DFT results

hybrid DFT (HSE06) predicts that TlHP2O6 [P-1] has a theoretical least direct gap of 5.88 eV, a theoretical band gap with spin-orbit coupling of 5.39 eV and a theoretical least direct gap with spin-orbit coupling of 5.69 eV. hybrid DFT (HSE06) predicts that CsCrP2Se7 [C2] has a theoretical least direct gap of 2.42 eV. hybrid DFT (HSE06) gives KCeON [R3m] a theoretical least direct gap of 3.23 eV, a theoretical band gap with spin-orbit coupling of 3.09 eV and a theoretical least direct gap with spin-orbit coupling of 3.09 eV. hybrid DFT (HSE06) gives vanadium sulfide (V7S8) [C2] a theoretical least direct gap of 1.07 eV. hybrid DFT (HSE06) gives intermetallic RbSn [I4_1/acd] a theoretical least direct gap of 1.32 eV, a theoretical band gap with spin-orbit coupling of 1.23 eV and a theoretical least direct gap with spin-orbit coupling of 1.30 eV. hybrid DFT (HSE06) gives Ca6SbSe4 [Cmcm] a theoretical least direct gap of 0.31 eV. hybrid DFT (HSE06) gives rubidium lithium neptunium oxide (Rb2LiNp3O12) [R-3m] a theoretical least direct gap of 2.80 eV, a theoretical band gap with spin-orbit coupling of 2.34 eV and a theoretical least direct gap with spin-orbit coupling of 2.34 eV. hybrid DFT (HSE06) gives CaSnB12 [Fm-3m] a theoretical least direct gap of 0.89 eV, a theoretical band gap with spin-orbit coupling of 0.89 eV and a theoretical least direct gap with spin-orbit coupling of 0.89 eV.